Computed values

SevenNet-0 (machine-learned potential) predicts that Pd2Fe3 (space group I4/mmm) has an average volume per atom of 12.6 Å³/atom.
GGA-PBE predicts that TaNb3C4 (space group Pmm2, #25) has a volumetric mass density of 7.965 g cm⁻³, an average nearest-neighbor distance ⟨dNN⟩ of 2.142 Å, an a-axis length of 3.742 Å, a b of 4.420 Å, a lattice constant c of 6.399 Å and an average distance from the C site to its 4 nearest neighbors of 2.163 Å.